DFT results

Q: What does GGA-PBE give for Os2Si [I4/mmm, No. 139]?
A: The enthalpy of formation is -0.07 eV per atom.